Simulation summary

LaThZn [Ima2]; TPSS (remark: doubtful: it includes the strain energy of another functional's geometry); energy of mixing from Th2Zn and La2Zn in the I4/mcm structure: 42.43 meV/atom